Task: estimate the r²SCAN result for AlZn4Ca2Ge3 [P-4m2].
Answer: plasma frequency 4.22 eV, rms Fermi velocity 8.72 ×10⁵ m/s, resistivity times mean free path 26.6 ×10⁻¹⁶ Ω m², lowest plasma frequency 1.38 eV, highest plasma frequency 5.08 eV and resistivity times mean free path along best axis 18.8 ×10⁻¹⁶ Ω m²